Simulation summary

Crystal  Symmetry  System  Functional  Remark  ⁶⁹Ga isotropic hyperfine coupling [MHz]  b(⁶⁹Ga) (axial hf term, A∥ = a + 2b) [MHz]
wurtzite GaN  P63mc  Mn on Ga's site next to a vacancy of N, charge +2, spin 3/2, about Cs symmetry, nucleus: Ga with 4 N at 1.94 to 1.98 Å, 3.27 Å from the atom with the most spin  DD-PBE0 on HSE06 geometries  may be spin-contaminated; the isotropic part lacks core polarization  23.0  1.40
monoclinic gallium oxide  -  (Fe_Ga–Mg_Ga) defect complex, charge +1, spin 3/2, on the Ga site with 6 O at a mean 2.00 Å and the Ga site with 6 O at a mean 2.00 Å, about C1 symmetry, nucleus: Ga with 6 O at 1.92 to 2.12 Å, 3.09 Å from the atom with the most spin  DD-PBE0 on HSE06 geometries  the ground state is unsure; the isotropic part lacks core polarization  8.60  1.03
zinc-blende gallium arsenide  -  (O_As–H_i) defect complex, charge +1, spin 1/2, about Cs symmetry, nucleus: Ga with 1 H at 2.26 Å and 3 As at 2.43 to 2.45 Å, with the most spin  DFT-HSE06  this charge is never the stable one; the isotropic part lacks core polarization  916  96.7
cubic gallium phosphide  -  Pt_Ga, charge +1, spin 1, about Cs symmetry, nucleus: Ga with 4 P at 2.35 to 2.38 Å, 3.9 Å from the atom with the most spin  PBEsol on HSE06 geometries  the ground state is unsure; the isotropic part lacks core polarization  39.5  3.62
IGZO (InGaZnO4)  P2/m  W_Ga, Ga and Zn ordered in rows, charge +1, spin 1, about Cs symmetry, nucleus: Ga with 4 O at 1.88 to 1.90 Å, 3.19 Å from the atom with the most spin  PBEsol on HSE06 geometries  the isotropic part lacks core polarization  197  2.20